Calculated properties

crystal, space group, system, functional, remark, result
"rearranged form of bare monoclinic HfO2(001), after replacing 0.9 O per nm² by S", -, "reaction O(surface) + 1/2 S2(g) → S(surface) + 1/2 O2(g), surface unit cell of 1.05 nm²", rev-vdW-DF2//r²SCAN+rVV10, not checked against measurements, "integral reaction energy at this coverage, averaged from zero coverage 1.37 eV"
copper dialuminide, "I4/mcm, tetragonal", "free-standing [001] NW (diameter 0.83 nm), wire stoichiometry Al12Cu6, 18 atoms in the 1D unit cell", r²SCAN, not checked against measurements, energy per atom relative to the bulk crystal at 0 K 0.639 eV atom⁻¹; excess energy per unit nominal surface area at 0 K 1.48 J/m2
(O2)_i in amorphous In–Ga–Zn–O (In:Ga:Zn = 3:1:1), -, "at the edge of a void, where it stays an S = 1 O2 molecule at net charge 0, neither O attached to a metal atom", HSE06 (relaxed in HSE06), "a learned potential made the glass; not checked against measurements, and a related check on crystals missed; one site in one model", defect correlation energy U_eff 0.51 eV
CH2NCH(ads) → CH2NC(ads) + H(ads) on ε-TaN(10-11) (N termination), -, -, optB88-vdW//rev-vdW-DF2, "the same calculation in rev-vdW-DF2 missed its lab check; the barrier may be too low, as DFT didn't follow the whole path", transition-state energy relative to the adsorbed reactant 1.21 eV
VSi2, P6222, "free-standing 0.42 nm thick (0001) film, 2 atomic layers, 300 K, current along [11-20]", RPBE on rescaled r²SCAN geometries, not checked against measurements, width-normalized ballistic conductance at ΔE_F = -0.2 eV 2.83 G₀/nm; width-normalized ballistic conductance at ΔE_F = -0.1 eV 1.98 G₀/nm; width-normalized ballistic conductance at ΔE_F = +0.1 eV 2.45 G₀/nm; width-normalized ballistic conductance at ΔE_F = +0.2 eV 2.93 G₀/nm
elementary step MoCl5* → MoCl4* + Cl* on B-covered Mo(110) with 23.2 preadsorbed B atoms per nm², -, 1.12 nm² surface supercell, RPBE//rev-vdW-DF2, this method puts whole depositions too far uphill; an adsorbed state may be short-lived, "surface reaction energy ΔE, each adsorbate in its own cell -2.49 eV"
dimer-reconstructed Si(100)-(2×1) surface with each dimer atom capped by one H, -, "etch step (*Si)2Si(OH)2 + H2O(g) + H2O(g) → (*Si)Si(OH)3 + *SiH + H2O(g) (H2O breaking the Si-Si back bond, with a second H2O as the proton's relay; once the site has reacted with 1 H2O), surface unit cell of 1.18 nm²", HSE06-D3(BJ)//r²SCAN+rVV10 with a CCSD(T) cluster correction, not checked against measurements, "combined adsorption energy of the two reactant molecules before reaction (negative = exothermic) -0.95 eV; energy of reaction between the separated reactants and the separated products -0.88 eV; ΔE_rxn (separated reactants → adsorbed products, before desorption) -1.11 eV; desorption energy of the volatile product 0.23 eV"
elementary step CH3CHC(C)O* + O* → CH2CHC(C)O* + OH* on Ru(10-15), -, -, harmonic transition-state theory on r²SCAN+rVV10//rev-vdW-DF2, the same calculation in rev-vdW-DF2 missed its lab check on barriers, "log10 of the forward rate constant in site⁻¹ s⁻¹ at 200 °C and unit coverages -4.4; log10 of the forward rate constant in site⁻¹ s⁻¹ at 300 °C and unit coverages -1.5; log10 of the forward rate constant in site⁻¹ s⁻¹ at 400 °C and unit coverages 0.6; log10 of the reverse rate constant in s⁻¹ at 300 °C, per site at unit coverages -0.8"